Crystal, Symmetry, System, Method, Remark, ΔE (vs. P3221 phase) [meV atom⁻¹]
rutile germanium(IV) oxide, P42/mnm, -, GGA-PBEsol, doubtful, -84.75
fluorite-type tin(IV) oxide, -, -, DFT-LDA, -, -292.7
high quartz (silicon(IV) oxide), -, -, RPBE, -, 0.26
trigonal elemental selenium, P3121, -, GGA-PBE, doubtful: it includes the strain energy of another functional's geometry, -0.01
β-HgS, F-43m, -, LDA (VWN), doubtful: it includes the strain energy of another functional's geometry, -7.52
B1 mercury(II) telluride, -, NaCl-type starting structure, rSCAN, doubtful: it includes the strain energy of another functional's geometry, 106.5
trigonal elemental sulfur (S), P3121, -, PET-OMat-S (machine-learned potential), doubtful: it includes the strain energy of another functional's geometry, -1.13
tetragonal AlBiO4, I-4, -, PBEsol+D3(BJ), doubtful: it includes the strain energy of another functional's geometry, 54.59
CdSe, P63/mmc, -, r2SCAN meta-GGA, -, 7.67